1. tetragonal Cu5Al2Si (space group I4/mmm), (100) slab, 9.4 Å film: hybrid DFT (HSE06) (remark: doubtful) near-Fermi-level density of states (DOS, window half-width ≈ 0.2 eV) 0.289 states/eV per atom
2. CdHgS2 (space group Pna21), (100) surface, 14.3 Å film: hybrid DFT (HSE06) E_vac − E_CBM 4.60 eV